Computed values

When O vacancy with 2 added F atoms near the amorphous HfO2/amorphous SiO2 interface (depth in a-HfO2 = 2.0 Å, relative to interface 1) is calculated with r2SCAN (remark: one site in one model; a metastable level in HSE06; the glass itself may hold the carrier; the same calculation in HSE06 missed its lab check), the thermodynamic transition level ε(+1/0) relative to the valence band maximum of amorphous HfO2 is 0.08 eV.